Calculated properties

With GFN1-xTB (tight binding), we obtain for NbW3SSe7 in Cm a DOS within ~0.4 eV of EF of 0.410 states/eV per atom. With DFT (r2SCAN), we obtain for Ti6Nb3FeCo2 in Cmmm a DOS within ~0.4 eV of EF of 0.802 states/eV per atom, a spin polarisation of the electronic states near the Fermi level of 5.12 % and a max. atomic spin moment ms of 1.188 μB. Calculations on IrPtCo6Si4 in Pm, no. 6 with DFT (LDA) yield a DOS within ~0.4 eV of EF of 0.906 states/eV per atom, a spin polarisation of the electronic states near the Fermi level of -9.62 % and a max. atomic spin moment ms of 0.426 μB. Calculations on ordered Ge1.25Si1.75C in Pm, no. 6 (under an applied pressure of 5 GPa) with DFT (PBEsol) yield a DOS within ~0.4 eV of EF of 0.117 states/eV per atom. With r2SCAN+D3(BJ)-ATM+SOC, we obtain for C8H8O2Te2 in P-1 (at 3 GPa) a DOS within ~0.4 eV of EF of 0.086 states/eV per atom. Calculations on Sn3CuNi2 in R-3c (on the lattice of Sn3CuAg2) with DFT (r2SCAN) yield a DOS within ~0.4 eV of EF of 0.602 states/eV per atom, a G_Hill of 24.00 GPa, a Young's modulus E in the Hill approximation of 56.25 GPa, a C11 of 56.23 GPa, a C12 of 12.60 GPa and a C13 of 14.88 GPa. With optB88-vdW, we obtain for Mo2WVSe5Te3 in Pm (at 1.5 GPa) (remark: doubtful: the average over energy may be far from the value at the Fermi level itself, and can even change the other way) a DOS within ~0.4 eV of EF of 0.410 states/eV per atom. With DFT (r2SCAN), we obtain for ordered Fe3Al2.5Ga1.5 in Pm, no. 6 (remark: doubtful) a DOS within ~0.4 eV of EF of 0.470 states/eV per atom, a spin polarisation of the electronic states near the Fermi level of -27.71 % and a max. atomic spin moment ms of 2.670 μB. Calculations on NpNi2Ge2 in P4/mmm, no. 123 (under uniaxial strain of +1% in the [001] direction) with DFT (PBEsol) yield a DOS within ~0.4 eV of EF of 1.796 states/eV per atom and a max. atomic spin moment ms of 3.564 μB. With SOGGA11, we obtain for ZrIr2SiGe in I4mm (-3% uniaxial strain along [001]) a DOS within ~0.4 eV of EF of 0.391 states/eV per atom, an E(ε) − E(0) of 12.58 meV/atom and a uniaxial stress (tension positive) of -8.109 GPa. With DFT (r2SCAN), we obtain for ZrCoSi in Pnma, no. 62 (biaxial ε∥ = +2.4%, (010) plane) a DOS within ~0.4 eV of EF of 0.675 states/eV per atom, an E(ε) − E(0) of 15.70 meV/atom and a direction-averaged in-plane stress σip (positive for tension) of 6.843 GPa. With DFT (LDA), we obtain for WRu6Ti5 in Cmmm, no. 65 a DOS within ~0.4 eV of EF of 0.835 states/eV per atom. Calculations on NbPdSi in Pnma, no. 62 with mBEEF yield a DOS within ~0.4 eV of EF of 0.533 states/eV per atom. Calculations on C4N5S3 in P-1, no. 2 (under an applied pressure of 3 GPa) with HSE06+D3(BJ) yield a DOS within ~0.4 eV of EF of 0.121 states/eV per atom. With r2SCAN+D3(BJ), we obtain for ScMo2AlIn3 in Cm, no. 8 a DOS within ~0.4 eV of EF of 0.524 states/eV per atom. With HSE12s, we obtain for ordered Hf0.5Zr0.5Ta2MoC3 in Pm, no. 6 a DOS within ~0.4 eV of EF of 0.181 states/eV per atom.